Relaxed structures from a DFT study of these cases:
- a 2-atom Mg cluster on bare Ge(100), with buckled dimers (p(2×2))
- a single Mg adatom on bare Ge(100), with buckled dimers (p(2×2))
- a 3-atom Mg cluster on bare Ge(100), with buckled dimers (p(2×2))
- a 4-atom Mg cluster on bare Ge(100), with buckled dimers (p(2×2))
- a 5-atom Mg cluster on bare Ge(100), with buckled dimers (p(2×2))
- a 6-atom Mg cluster on bare Ge(100), with buckled dimers (p(2×2))

They can include metastable forms and reference structures, such as a clean host or a free molecule. Learned potentials proposed many of the starting structures, and made any amorphous part.

A slab (Ge56H16Mg3), relaxed in r2SCAN+rVV10 with the first 32 atoms held:
75
Lattice="11.3135 0 0 0 11.3135 0 0 0 28.2" pbc="T T F"
H 3.683 0.842 2.007
H 9.322 0.855 2
H 4.815 1.974 2.007
H 10.459 1.992 2
H 0.855 3.665 2
H 6.499 3.683 2.007
H 1.992 4.802 2
H 7.63 4.815 2.007
H 3.665 6.512 2
H 9.34 6.499 2.007
H 4.802 7.648 2
H 10.472 7.63 2.007
H 0.842 9.34 2.007
H 6.512 9.322 2
H 1.974 10.472 2.007
H 7.648 10.459 2
Ge 2.828 0 2.938
Ge 8.485 0 2.938
Ge 0 2.828 2.938
Ge 5.657 2.828 2.938
Ge 2.828 5.657 2.938
Ge 8.485 5.657 2.938
Ge 0 8.485 2.938
Ge 5.657 8.485 2.938
Ge 1.414 1.414 4.352
Ge 7.071 1.414 4.352
Ge 4.243 4.242 4.352
Ge 9.899 4.242 4.352
Ge 1.414 7.071 4.352
Ge 7.071 7.071 4.352
Ge 4.243 9.899 4.352
Ge 9.899 9.899 4.352
Ge 2.808 2.843 5.749
Ge 0.012 5.639 5.749
Ge 11.3 0.021 5.764
Ge 8.51 2.812 5.764
Ge 5.647 5.679 5.764
Ge 2.854 8.472 5.763
Ge 8.444 8.511 5.761
Ge 5.68 11.276 5.762
Ge 4.224 1.39 7.08
Ge 7.083 4.247 7.109
Ge 9.872 7.054 7.079
Ge 1.421 9.908 7.109
Ge 1.421 4.252 7.218
Ge 4.291 7.117 7.244
Ge 9.88 1.393 7.255
Ge 7.055 9.885 7.279
Ge 5.657 2.797 8.428
Ge 11.281 8.485 8.427
Ge 8.449 5.698 8.52
Ge 2.87 11.277 8.52
Ge 2.855 5.683 8.631
Ge 0.004 2.832 8.681
Ge 8.473 11.301 8.725
Ge 5.664 8.492 8.8
Ge 4.337 4.163 9.937
Ge 1.333 7.164 9.936
Ge 6.859 1.349 10.048
Ge 9.835 9.688 10.047
Ge 1.574 1.444 10.068
Ge 9.93 4.402 10.068
Ge 7.227 7.077 10.149
Ge 4.249 10.056 10.147
Ge 7.797 3.464 10.831
Ge 0.636 10.626 10.829
Mg 1.506 4.336 11.23
Ge 6.133 5.205 11.387
Ge 2.377 8.962 11.382
Ge 3.411 2.365 11.532
Ge 10.85 6.24 11.534
Ge 5.223 0.442 11.742
Ge 8.927 8.053 11.742
Mg 3.991 4.725 12.867
Mg 1.897 6.823 12.867

A slab (Ge56H16Mg3, net moment 2 μB), relaxed in r2SCAN+rVV10 with the first 32 atoms held:
75
Lattice="11.3135 0 0 0 11.3135 0 0 0 28.2" pbc="T T F"
H 3.683 0.842 2.007
H 9.322 0.855 2
H 4.815 1.974 2.007
H 10.459 1.992 2
H 0.855 3.665 2
H 6.499 3.683 2.007
H 1.992 4.802 2
H 7.63 4.815 2.007
H 3.665 6.512 2
H 9.34 6.499 2.007
H 4.802 7.648 2
H 10.472 7.63 2.007
H 0.842 9.34 2.007
H 6.512 9.322 2
H 1.974 10.472 2.007
H 7.648 10.459 2
Ge 2.828 0 2.938
Ge 8.485 0 2.938
Ge 0 2.828 2.938
Ge 5.657 2.828 2.938
Ge 2.828 5.657 2.938
Ge 8.485 5.657 2.938
Ge 0 8.485 2.938
Ge 5.657 8.485 2.938
Ge 1.414 1.414 4.352
Ge 7.071 1.414 4.352
Ge 4.243 4.242 4.352
Ge 9.899 4.242 4.352
Ge 1.414 7.071 4.352
Ge 7.071 7.071 4.352
Ge 4.243 9.899 4.352
Ge 9.899 9.899 4.352
Ge 11.298 0.028 5.762
Ge 2.805 2.846 5.757
Ge 8.521 2.809 5.758
Ge 0.018 5.631 5.755
Ge 5.64 5.683 5.766
Ge 2.859 8.465 5.763
Ge 8.443 8.511 5.755
Ge 5.671 11.28 5.761
Ge 4.218 1.387 7.09
Ge 7.086 4.24 7.09
Ge 9.868 7.057 7.068
Ge 1.434 9.921 7.094
Ge 1.419 4.246 7.242
Ge 9.911 1.423 7.261
Ge 4.255 7.082 7.263
Ge 7.055 9.887 7.267
Ge 5.68 2.789 8.417
Ge 11.298 8.483 8.387
Ge 8.469 5.67 8.505
Ge 2.85 11.282 8.543
Ge 8.462 0.029 8.69
Ge 0.018 2.838 8.728
Ge 2.838 5.649 8.686
Ge 5.628 8.512 8.765
Ge 4.329 4.104 9.92
Ge 1.299 7.144 9.915
Ge 9.916 9.805 9.971
Ge 6.856 1.332 10.062
Ge 1.59 1.488 10.114
Ge 9.912 4.371 10.08
Ge 7.109 7.005 10.069
Ge 4.252 10.057 10.144
Ge 7.772 3.456 10.837
Ge 0.708 10.654 10.849
Ge 9.046 7.928 11.302
Ge 6.083 5.185 11.397
Ge 2.392 8.917 11.354
Ge 3.467 2.304 11.489
Ge 10.873 6.173 11.485
Ge 5.245 0.41 11.755
Mg 3.87 4.544 12.77
Mg 1.718 6.833 12.838
Mg 2.853 5.728 15.535

A slab (Ge56H16Mg3), relaxed in PBEsol with the first 32 atoms held:
75
Lattice="11.3135 0 0 0 11.3135 0 0 0 28.2" pbc="T T F"
H 3.683 0.842 2.007
H 9.322 0.855 2
H 4.815 1.974 2.007
H 10.459 1.992 2
H 0.855 3.665 2
H 6.499 3.683 2.007
H 1.992 4.802 2
H 7.63 4.815 2.007
H 3.665 6.512 2
H 9.34 6.499 2.007
H 4.802 7.648 2
H 10.472 7.63 2.007
H 0.842 9.34 2.007
H 6.512 9.322 2
H 1.974 10.472 2.007
H 7.648 10.459 2
Ge 2.828 0 2.938
Ge 8.485 0 2.938
Ge 0 2.828 2.938
Ge 5.657 2.828 2.938
Ge 2.828 5.657 2.938
Ge 8.485 5.657 2.938
Ge 0 8.485 2.938
Ge 5.657 8.485 2.938
Ge 1.414 1.414 4.352
Ge 7.071 1.414 4.352
Ge 4.243 4.242 4.352
Ge 9.899 4.242 4.352
Ge 1.414 7.071 4.352
Ge 7.071 7.071 4.352
Ge 4.243 9.899 4.352
Ge 9.899 9.899 4.352
Ge 11.3 0.024 5.769
Ge 2.804 2.843 5.755
Ge 8.511 2.812 5.771
Ge 0.01 5.638 5.755
Ge 5.649 5.676 5.768
Ge 2.853 8.473 5.768
Ge 8.441 8.512 5.766
Ge 5.677 11.276 5.768
Ge 4.217 1.388 7.092
Ge 7.085 4.246 7.124
Ge 9.867 7.051 7.088
Ge 1.423 9.913 7.121
Ge 1.415 4.248 7.233
Ge 4.299 7.122 7.247
Ge 9.879 1.39 7.266
Ge 7.051 9.884 7.288
Ge 5.66 2.79 8.444
Ge 11.275 8.491 8.435
Ge 8.451 5.695 8.547
Ge 2.857 5.685 8.631
Ge 2.865 11.278 8.552
Ge -0.001 2.829 8.707
Ge 8.47 11.297 8.737
Ge 5.666 8.491 8.818
Ge 1.337 7.168 9.941
Ge 4.338 4.164 9.951
Ge 6.845 1.333 10.066
Ge 1.577 1.447 10.112
Ge 9.923 4.4 10.106
Ge 9.817 9.669 10.065
Ge 7.234 7.085 10.177
Ge 4.258 10.055 10.176
Ge 7.773 3.464 10.843
Ge 0.644 10.597 10.818
Mg 1.518 4.349 11.083
Ge 6.117 5.214 11.409
Ge 2.385 8.939 11.406
Ge 3.432 2.368 11.568
Ge 10.855 6.257 11.553
Ge 5.216 0.443 11.77
Ge 8.937 8.042 11.779
Mg 3.969 4.713 12.895
Mg 1.879 6.785 12.892

A slab (Ge56H16Mg3), relaxed in rev-vdW-DF2 with the first 32 atoms held:
75
Lattice="11.3135 0 0 0 11.3135 0 0 0 28.2" pbc="T T F"
H 3.683 0.842 2.007
H 9.322 0.855 2
H 4.815 1.974 2.007
H 10.459 1.992 2
H 0.855 3.665 2
H 6.499 3.683 2.007
H 1.992 4.802 2
H 7.63 4.815 2.007
H 3.665 6.512 2
H 9.34 6.499 2.007
H 4.802 7.648 2
H 10.472 7.63 2.007
H 0.842 9.34 2.007
H 6.512 9.322 2
H 1.974 10.472 2.007
H 7.648 10.459 2
Ge 2.828 0 2.938
Ge 8.485 0 2.938
Ge 0 2.828 2.938
Ge 5.657 2.828 2.938
Ge 2.828 5.657 2.938
Ge 8.485 5.657 2.938
Ge 0 8.485 2.938
Ge 5.657 8.485 2.938
Ge 1.414 1.414 4.352
Ge 7.071 1.414 4.352
Ge 4.243 4.242 4.352
Ge 9.899 4.242 4.352
Ge 1.414 7.071 4.352
Ge 7.071 7.071 4.352
Ge 4.243 9.899 4.352
Ge 9.899 9.899 4.352
Ge 11.304 0.019 5.798
Ge 2.807 2.844 5.784
Ge 8.507 2.817 5.799
Ge 0.011 5.639 5.784
Ge 5.648 5.676 5.802
Ge 2.851 8.473 5.802
Ge 8.445 8.51 5.796
Ge 5.677 11.278 5.796
Ge 4.216 1.388 7.152
Ge 7.084 4.247 7.19
Ge 9.869 7.048 7.151
Ge 1.422 9.911 7.187
Ge 9.883 1.395 7.31
Ge 1.426 4.258 7.285
Ge 4.29 7.115 7.312
Ge 7.052 9.884 7.338
Ge 5.656 2.79 8.536
Ge 11.277 8.483 8.532
Ge 8.45 5.696 8.644
Ge 2.869 11.277 8.643
Ge 2.855 5.682 8.741
Ge 0.007 2.834 8.767
Ge 8.476 11.302 8.804
Ge 5.664 8.492 8.895
Ge 4.344 4.163 10.086
Ge 1.337 7.171 10.082
Ge 6.858 1.326 10.175
Ge 1.575 1.465 10.214
Ge 9.953 4.399 10.214
Ge 9.816 9.685 10.173
Ge 7.234 7.101 10.296
Ge 4.275 10.061 10.296
Ge 7.803 3.457 10.979
Ge 0.631 10.631 10.988
Mg 1.519 4.349 11.309
Ge 6.125 5.223 11.569
Ge 2.398 8.95 11.568
Ge 3.417 2.384 11.734
Ge 10.87 6.246 11.73
Ge 5.255 0.428 11.936
Ge 8.917 8.082 11.932
Mg 3.997 4.745 13.118
Mg 1.92 6.822 13.115

A slab (Ge56H16Mg3), relaxed in PBEsol with the first 32 atoms held:
75
Lattice="11.3135 0 0 0 11.3135 0 0 0 28.2" pbc="T T F"
H 3.683 0.842 2.007
H 9.322 0.855 2
H 4.815 1.974 2.007
H 10.459 1.992 2
H 0.855 3.665 2
H 6.499 3.683 2.007
H 1.992 4.802 2
H 7.63 4.815 2.007
H 3.665 6.512 2
H 9.34 6.499 2.007
H 4.802 7.648 2
H 10.472 7.63 2.007
H 0.842 9.34 2.007
H 6.512 9.322 2
H 1.974 10.472 2.007
H 7.648 10.459 2
Ge 2.828 0 2.938
Ge 8.485 0 2.938
Ge 0 2.828 2.938
Ge 5.657 2.828 2.938
Ge 2.828 5.657 2.938
Ge 8.485 5.657 2.938
Ge 0 8.485 2.938
Ge 5.657 8.485 2.938
Ge 1.414 1.414 4.352
Ge 7.071 1.414 4.352
Ge 4.243 4.242 4.352
Ge 9.899 4.242 4.352
Ge 1.414 7.071 4.352
Ge 7.071 7.071 4.352
Ge 4.243 9.899 4.352
Ge 9.899 9.899 4.352
Ge 11.3 0.026 5.768
Ge 2.811 2.844 5.756
Ge 8.515 2.812 5.768
Ge 0.013 5.642 5.757
Ge 5.637 5.683 5.774
Ge 2.858 8.462 5.774
Ge 8.443 8.511 5.758
Ge 5.68 11.274 5.758
Ge 4.244 1.395 7.085
Ge 7.095 4.26 7.115
Ge 9.879 7.075 7.086
Ge 1.436 9.922 7.116
Ge 1.421 4.252 7.229
Ge 9.902 1.414 7.263
Ge 4.255 7.081 7.282
Ge 7.047 9.879 7.271
Ge 5.688 2.799 8.448
Ge 11.287 8.517 8.448
Ge 8.471 5.7 8.532
Ge 2.872 11.302 8.532
Ge 0.02 2.847 8.698
Ge 2.82 5.646 8.697
Ge 8.478 11.307 8.696
Ge 5.651 8.479 8.79
Ge 4.288 4.1 9.95
Ge 1.274 7.116 9.95
Ge 6.851 1.271 10.056
Ge 1.527 1.429 10.07
Ge 9.911 4.353 10.067
Ge 7.239 7.106 10.134
Ge 9.759 9.682 10.055
Ge 4.278 10.069 10.134
Ge 7.764 3.416 10.755
Ge 0.59 10.594 10.756
Ge 6.124 5.181 11.272
Ge 2.353 8.951 11.274
Ge 3.445 2.229 11.394
Ge 10.713 6.273 11.388
Ge 5.25 0.398 11.77
Ge 8.887 8.078 11.764
Mg 4.571 3.914 13.024
Mg 1.08 7.397 13.024
Mg 3.147 5.98 14.584

A slab (Ge56H16Mg3), relaxed in rev-vdW-DF2 with the first 32 atoms held:
75
Lattice="11.3135 0 0 0 11.3135 0 0 0 28.2" pbc="T T F"
H 3.683 0.842 2.007
H 9.322 0.855 2
H 4.815 1.974 2.007
H 10.459 1.992 2
H 0.855 3.665 2
H 6.499 3.683 2.007
H 1.992 4.802 2
H 7.63 4.815 2.007
H 3.665 6.512 2
H 9.34 6.499 2.007
H 4.802 7.648 2
H 10.472 7.63 2.007
H 0.842 9.34 2.007
H 6.512 9.322 2
H 1.974 10.472 2.007
H 7.648 10.459 2
Ge 2.828 0 2.938
Ge 8.485 0 2.938
Ge 0 2.828 2.938
Ge 5.657 2.828 2.938
Ge 2.828 5.657 2.938
Ge 8.485 5.657 2.938
Ge 0 8.485 2.938
Ge 5.657 8.485 2.938
Ge 1.414 1.414 4.352
Ge 7.071 1.414 4.352
Ge 4.243 4.242 4.352
Ge 9.899 4.242 4.352
Ge 1.414 7.071 4.352
Ge 7.071 7.071 4.352
Ge 4.243 9.899 4.352
Ge 9.899 9.899 4.352
Ge 11.301 0.026 5.796
Ge 2.809 2.843 5.787
Ge 8.514 2.814 5.796
Ge 0.01 5.642 5.787
Ge 5.639 5.681 5.805
Ge 2.854 8.465 5.805
Ge 8.444 8.509 5.792
Ge 5.676 11.277 5.791
Ge 4.23 1.389 7.151
Ge 7.094 4.253 7.178
Ge 9.87 7.063 7.152
Ge 1.425 9.92 7.177
Ge 9.902 1.415 7.317
Ge 1.417 4.25 7.285
Ge 4.256 7.082 7.332
Ge 7.051 9.885 7.328
Ge 5.685 2.788 8.533
Ge 11.272 8.514 8.535
Ge 8.464 5.689 8.636
Ge 2.859 11.293 8.633
Ge 8.482 0 8.786
Ge 0.014 2.844 8.788
Ge 2.817 5.647 8.773
Ge 5.654 8.482 8.866
Ge 4.303 4.115 10.05
Ge 1.284 7.13 10.052
Ge 6.865 1.288 10.185
Ge 1.529 1.444 10.208
Ge 9.928 4.358 10.212
Ge 9.767 9.694 10.185
Ge 4.292 10.067 10.248
Ge 7.236 7.121 10.252
Ge 7.769 3.441 10.96
Ge 0.605 10.601 10.955
Ge 6.078 5.234 11.463
Ge 2.401 8.913 11.455
Ge 3.45 2.271 11.558
Ge 10.756 6.278 11.565
Ge 5.272 0.377 11.935
Ge 8.861 8.102 11.939
Mg 4.295 4.169 13.161
Mg 1.327 7.156 13.168
Mg 3.048 5.901 15.388

A slab (Ge56H16Mg4), relaxed in r2SCAN+rVV10 with the first 32 atoms held:
76
Lattice="11.3135 0 0 0 11.3135 0 0 0 28.2" pbc="T T F"
H 3.683 0.842 2.007
H 9.322 0.855 2
H 4.815 1.974 2.007
H 10.459 1.992 2
H 0.855 3.665 2
H 6.499 3.683 2.007
H 1.992 4.802 2
H 7.63 4.815 2.007
H 3.665 6.512 2
H 9.34 6.499 2.007
H 4.802 7.648 2
H 10.472 7.63 2.007
H 0.842 9.34 2.007
H 6.512 9.322 2
H 1.974 10.472 2.007
H 7.648 10.459 2
Ge 2.828 0 2.938
Ge 8.485 0 2.938
Ge 0 2.828 2.938
Ge 5.657 2.828 2.938
Ge 2.828 5.657 2.938
Ge 8.485 5.657 2.938
Ge 0 8.485 2.938
Ge 5.657 8.485 2.938
Ge 1.414 1.414 4.352
Ge 7.071 1.414 4.352
Ge 4.243 4.242 4.352
Ge 9.899 4.242 4.352
Ge 1.414 7.071 4.352
Ge 7.071 7.071 4.352
Ge 4.243 9.899 4.352
Ge 9.899 9.899 4.352
Ge 0.026 5.645 5.747
Ge 11.289 0.005 5.76
Ge 2.833 2.839 5.757
Ge 8.487 2.805 5.756
Ge 5.632 5.67 5.764
Ge 2.836 8.459 5.762
Ge 8.462 8.528 5.762
Ge 5.697 11.294 5.762
Ge 4.285 1.425 7.113
Ge 7.043 4.219 7.106
Ge 9.913 7.087 7.073
Ge 1.401 9.883 7.119
Ge 9.845 1.362 7.223
Ge 1.424 4.239 7.211
Ge 4.254 7.099 7.246
Ge 7.083 9.924 7.275
Ge 8.457 5.693 8.383
Ge 2.857 11.302 8.442
Ge 11.254 8.502 8.528
Ge 5.674 2.821 8.562
Ge 11.294 2.789 8.584
Ge 2.839 5.649 8.695
Ge 5.663 8.506 8.7
Ge 8.447 0.042 8.8
Ge 1.495 1.329 9.935
Ge 9.805 4.31 9.857
Ge 7.141 6.988 9.947
Ge 4.288 4.148 10.102
Ge 1.279 7.078 10.077
Ge 9.93 9.836 10.129
Ge 4.334 10.117 10.057
Ge 6.925 1.468 10.196
Ge 2.215 9.209 10.85
Mg 1.343 4.139 11.028
Ge 7.94 3.49 11.303
Ge 6.04 5.301 11.426
Ge 10.669 6.109 11.446
Ge 8.86 8.025 11.446
Ge 0.467 10.873 11.432
Ge 3.324 2.264 11.509
Ge 5.213 0.461 11.737
Mg 1.053 1.736 12.842
Mg 10.182 3.702 12.768
Mg 8.021 6.01 12.927

A slab (Ge56H16Mg4), relaxed in r2SCAN+rVV10 with the first 32 atoms held:
76
Lattice="11.3135 0 0 0 11.3135 0 0 0 28.2" pbc="T T F"
H 3.683 0.842 2.007
H 9.322 0.855 2
H 4.815 1.974 2.007
H 10.459 1.992 2
H 0.855 3.665 2
H 6.499 3.683 2.007
H 1.992 4.802 2
H 7.63 4.815 2.007
H 3.665 6.512 2
H 9.34 6.499 2.007
H 4.802 7.648 2
H 10.472 7.63 2.007
H 0.842 9.34 2.007
H 6.512 9.322 2
H 1.974 10.472 2.007
H 7.648 10.459 2
Ge 2.828 0 2.938
Ge 8.485 0 2.938
Ge 0 2.828 2.938
Ge 5.657 2.828 2.938
Ge 2.828 5.657 2.938
Ge 8.485 5.657 2.938
Ge 0 8.485 2.938
Ge 5.657 8.485 2.938
Ge 1.414 1.414 4.352
Ge 7.071 1.414 4.352
Ge 4.243 4.242 4.352
Ge 9.899 4.242 4.352
Ge 1.414 7.071 4.352
Ge 7.071 7.071 4.352
Ge 4.243 9.899 4.352
Ge 9.899 9.899 4.352
Ge 8.515 2.813 5.747
Ge 0.007 0.007 5.756
Ge 2.801 2.844 5.763
Ge 0.004 5.634 5.762
Ge 5.637 5.696 5.761
Ge 2.871 8.463 5.761
Ge 8.457 8.494 5.76
Ge 5.655 11.293 5.756
Ge 4.211 1.392 7.106
Ge 7.087 4.255 7.074
Ge 9.882 7.058 7.118
Ge 1.459 9.907 7.113
Ge 9.912 1.407 7.209
Ge 1.422 4.272 7.245
Ge 7.016 9.852 7.225
Ge 4.258 7.093 7.273
Ge 5.629 2.863 8.384
Ge 0.026 8.475 8.444
Ge 8.425 5.675 8.529
Ge 2.843 11.308 8.562
Ge 8.466 11.278 8.586
Ge 0.011 2.82 8.693
Ge 2.834 5.68 8.695
Ge 5.617 8.527 8.798
Ge 6.979 1.483 9.859
Ge 4.313 4.162 9.943
Ge 9.977 9.819 9.935
Ge 1.456 1.32 10.103
Ge 9.766 4.248 10.073
Ge 7.099 7.007 10.131
Ge 1.508 7.289 10.056
Ge 4.096 9.954 10.194
Ge 10.701 6.38 10.846
Mg 9.83 1.314 11.072
Ge 5.112 0.66 11.301
Ge 3.216 2.472 11.417
Ge 7.846 3.28 11.448
Ge 6.031 5.19 11.445
Ge 8.951 8.046 11.43
Ge 0.495 10.746 11.511
Ge 2.388 8.945 11.737
Mg 7.345 0.877 12.774
Mg 9.532 10.215 12.846
Mg 5.167 3.192 12.947

A slab (Ge56H16Mg4), relaxed in r2SCAN+rVV10 with the first 32 atoms held:
76
Lattice="11.3135 0 0 0 11.3135 0 0 0 28.2" pbc="T T F"
H 3.683 0.842 2.007
H 9.322 0.855 2
H 4.815 1.974 2.007
H 10.459 1.992 2
H 0.855 3.665 2
H 6.499 3.683 2.007
H 1.992 4.802 2
H 7.63 4.815 2.007
H 3.665 6.512 2
H 9.34 6.499 2.007
H 4.802 7.648 2
H 10.472 7.63 2.007
H 0.842 9.34 2.007
H 6.512 9.322 2
H 1.974 10.472 2.007
H 7.648 10.459 2
Ge 2.828 0 2.938
Ge 8.485 0 2.938
Ge 0 2.828 2.938
Ge 5.657 2.828 2.938
Ge 2.828 5.657 2.938
Ge 8.485 5.657 2.938
Ge 0 8.485 2.938
Ge 5.657 8.485 2.938
Ge 1.414 1.414 4.352
Ge 7.071 1.414 4.352
Ge 4.243 4.242 4.352
Ge 9.899 4.242 4.352
Ge 1.414 7.071 4.352
Ge 7.071 7.071 4.352
Ge 4.243 9.899 4.352
Ge 9.899 9.899 4.352
Ge 5.659 11.311 5.748
Ge 11.309 0.017 5.754
Ge 8.489 2.843 5.76
Ge 2.795 2.855 5.768
Ge 0.037 5.617 5.768
Ge 5.654 5.644 5.765
Ge 2.829 8.473 5.762
Ge 8.488 8.486 5.752
Ge 4.251 1.435 7.097
Ge 9.894 7.03 7.097
Ge 1.41 9.91 7.131
Ge 10.007 1.537 7.192
Ge 7.07 4.237 7.165
Ge 4.141 6.963 7.202
Ge 7.073 9.902 7.188
Ge 1.413 4.232 7.298
Ge 2.797 0.076 8.481
Ge 5.609 2.837 8.523
Ge 8.495 5.67 8.526
Ge 11.297 8.454 8.471
Ge 8.566 0.145 8.56
Ge 5.576 8.363 8.582
Ge 0.004 2.889 8.839
Ge 2.844 5.564 8.814
Ge 9.989 9.896 9.942
Ge 7.061 1.554 10.011
Ge 4.204 9.991 9.955
Ge 1.641 1.478 10.143
Ge 7.02 6.883 10.056
Ge 1.164 6.952 10.094
Mg 7.088 9.899 10.115
Ge 4.367 4.11 10.204
Ge 9.807 4.422 10.167
Ge 2.113 9.068 10.806
Ge 0.542 10.902 11.337
Ge 5.342 0.335 11.514
Ge 7.906 3.472 11.45
Ge 8.768 8.164 11.46
Ge 6.034 5.259 11.714
Ge 3.392 2.342 11.763
Ge 10.715 6.195 11.752
Mg 9.959 10.208 12.939
Mg 8.3 1.47 12.979
Mg 7.072 10.043 12.99

A slab (Ge56H16Mg4), relaxed in r2SCAN+rVV10 with the first 32 atoms held:
76
Lattice="11.3135 0 0 0 11.3135 0 0 0 28.2" pbc="T T F"
H 3.683 0.842 2.007
H 9.322 0.855 2
H 4.815 1.974 2.007
H 10.459 1.992 2
H 0.855 3.665 2
H 6.499 3.683 2.007
H 1.992 4.802 2
H 7.63 4.815 2.007
H 3.665 6.512 2
H 9.34 6.499 2.007
H 4.802 7.648 2
H 10.472 7.63 2.007
H 0.842 9.34 2.007
H 6.512 9.322 2
H 1.974 10.472 2.007
H 7.648 10.459 2
Ge 2.828 0 2.938
Ge 8.485 0 2.938
Ge 0 2.828 2.938
Ge 5.657 2.828 2.938
Ge 2.828 5.657 2.938
Ge 8.485 5.657 2.938
Ge 0 8.485 2.938
Ge 5.657 8.485 2.938
Ge 1.414 1.414 4.352
Ge 7.071 1.414 4.352
Ge 4.243 4.242 4.352
Ge 9.899 4.242 4.352
Ge 1.414 7.071 4.352
Ge 7.071 7.071 4.352
Ge 4.243 9.899 4.352
Ge 9.899 9.899 4.352
Ge 11.292 0.021 5.771
Ge 2.819 2.834 5.754
Ge 8.509 2.804 5.772
Ge 0.003 5.651 5.753
Ge 5.65 5.663 5.759
Ge 2.839 8.475 5.758
Ge 8.479 8.494 5.754
Ge 5.663 11.311 5.754
Ge 4.241 1.416 7.132
Ge 7.074 4.239 7.117
Ge 9.898 7.072 7.133
Ge 1.413 9.9 7.116
Ge 1.359 4.19 7.191
Ge 4.244 7.069 7.213
Ge 7.123 9.955 7.191
Ge 9.9 1.413 7.269
Ge 5.646 2.856 8.515
Ge 8.458 5.667 8.516
Ge 0.027 8.474 8.514
Ge 2.839 11.286 8.514
Ge 2.756 5.585 8.63
Ge 5.728 8.557 8.63
Ge 8.488 0.004 8.728
Ge 11.309 2.825 8.728
Ge 6.898 1.368 10.08
Ge 1.589 1.463 10.078
Ge 4.26 4.127 10.094
Ge 9.946 4.415 10.08
Ge 1.297 7.087 10.094
Ge 7.186 7.053 10.094
Ge 9.85 9.725 10.078
Ge 4.226 10.016 10.093
Mg 4.246 7.068 10.313
Ge 7.805 3.508 10.845
Ge 0.674 10.64 10.842
Ge 6.048 5.266 11.605
Ge 2.429 8.885 11.59
Ge 5.215 0.412 11.685
Ge 3.271 2.416 11.684
Ge 10.902 6.098 11.685
Ge 8.898 8.042 11.684
Mg 2.106 4.93 12.249
Mg 6.382 9.206 12.248
Mg 4.214 7.098 13.146

A slab (Ge56H16Mg4), relaxed in PBEsol with the first 32 atoms held:
76
Lattice="11.3135 0 0 0 11.3135 0 0 0 28.2" pbc="T T F"
H 3.683 0.842 2.007
H 9.322 0.855 2
H 4.815 1.974 2.007
H 10.459 1.992 2
H 0.855 3.665 2
H 6.499 3.683 2.007
H 1.992 4.802 2
H 7.63 4.815 2.007
H 3.665 6.512 2
H 9.34 6.499 2.007
H 4.802 7.648 2
H 10.472 7.63 2.007
H 0.842 9.34 2.007
H 6.512 9.322 2
H 1.974 10.472 2.007
H 7.648 10.459 2
Ge 2.828 0 2.938
Ge 8.485 0 2.938
Ge 0 2.828 2.938
Ge 5.657 2.828 2.938
Ge 2.828 5.657 2.938
Ge 8.485 5.657 2.938
Ge 0 8.485 2.938
Ge 5.657 8.485 2.938
Ge 1.414 1.414 4.352
Ge 7.071 1.414 4.352
Ge 4.243 4.242 4.352
Ge 9.899 4.242 4.352
Ge 1.414 7.071 4.352
Ge 7.071 7.071 4.352
Ge 4.243 9.899 4.352
Ge 9.899 9.899 4.352
Ge 11.292 0.001 5.765
Ge 2.833 2.84 5.763
Ge 8.486 2.805 5.76
Ge 0.025 5.645 5.756
Ge 5.634 5.667 5.77
Ge 2.836 8.457 5.768
Ge 8.461 8.529 5.765
Ge 5.698 11.292 5.769
Ge 4.286 1.427 7.125
Ge 7.044 4.215 7.124
Ge 9.915 7.095 7.087
Ge 1.399 9.878 7.135
Ge 9.837 1.351 7.226
Ge 1.423 4.238 7.224
Ge 4.256 7.097 7.255
Ge 7.081 9.917 7.284
Ge 8.453 5.702 8.402
Ge 2.858 11.302 8.459
Ge 5.675 2.82 8.593
Ge 11.288 2.779 8.588
Ge 11.256 8.501 8.561
Ge 2.836 5.653 8.708
Ge 5.664 8.501 8.719
Ge 8.439 0.036 8.813
Ge 9.816 4.314 9.866
Ge 1.481 1.321 9.955
Ge 7.134 6.981 9.986
Ge 4.279 4.15 10.131
Ge 1.286 7.077 10.103
Ge 4.348 10.13 10.076
Ge 6.92 1.45 10.227
Ge 9.917 9.834 10.155
Ge 2.211 9.231 10.854
Mg 1.341 4.13 10.996
Ge 7.936 3.491 11.292
Ge 3.32 2.248 11.526
Ge 6.04 5.294 11.469
Ge 10.677 6.098 11.479
Ge 8.867 8.005 11.474
Ge 0.452 10.882 11.459
Ge 5.2 0.465 11.769
Mg 10.182 3.672 12.774
Mg 1.066 1.742 12.876
Mg 8.067 5.96 12.976
